Calculated properties

the intermediate in the aqueous cleavage of the Si-Cl bond of SiH3-Cl by F⁻ (3 further explicit waters, etchant at 1 mol/L, associative path; at this point: adduct) was studied in B3LYP-D4/C-PCM, where its interatomic distance r(Si-Cl) for the bond to the departing group equals 2.674 Å, its d(Si–F) of the new bond equals 1.706 Å and its entering group–reaction centre–leaving group bond angle equals 179 degrees.

P_i in β-MoSi2 (P6222, No. 180) was studied in DD-RSH-CAM, where its d_NN(P–Si) at q = -1 equals 2.11 Å.